Formula & Space group & System & Functional & Remark & Result \\
\hline
Ag$_{4}$Au$_{4}$Al & Cm & - & r2SCAN meta-GGA & - & density of states N(E) averaged over approximately E$_{F}$ ± 0.2 eV 0.276 states/eV per atom \\
In$_{2}$AgAu$_{3}$Sn$_{3}$ & P3m1 & in the unit cell of In$_{2}$CuAu$_{3}$Sn$_{3}$ & HSE06 hybrid DFT & doubtful & density of states N(E) averaged over approximately E$_{F}$ ± 0.2 eV 0.251 states/eV per atom \\
HfZrMg$_{4}$ & Immm & - & DFT-LDA & - & density of states N(E) averaged over approximately E$_{F}$ ± 0.2 eV 0.926 states/eV per atom \\
Cr$_{8}$Ir & I4/mmm & -3% uniaxial deformation along [001] & AM05 & - & density of states N(E) averaged over approximately E$_{F}$ ± 0.2 eV 1.051 states/eV per atom \\
NbSb & P2$_{1}$3 & - & GGA-PBEsol & - & density of states N(E) averaged over approximately E$_{F}$ ± 0.2 eV 0.798 states/eV per atom; G$_{H}$ 81.09 GPa; polycrystalline Young's modulus (Hill) 206.1 GPa; single-crystal elastic constant C11 265.9 GPa; single-crystal elastic constant C12 91.64 GPa; single-crystal elastic constant C44 77.30 GPa \\
B$_{4}$N$_{2}$PAs & Cm & - & vdW-DF-cx & - & density of states N(E) averaged over approximately E$_{F}$ ± 0.2 eV 0.140 states/eV per atom \\
In$_{2}$PbC & P6$_{3}$/mmc & in the unit cell of In$_{2}$SnC & r2SCAN+SOC & - & density of states N(E) averaged over approximately E$_{F}$ ± 0.2 eV 0.251 states/eV per atom \\
D022 VAl$_{3}$ & I4/mmm & - & HSEsol & - & density of states N(E) averaged over approximately E$_{F}$ ± 0.2 eV 0.117 states/eV per atom \\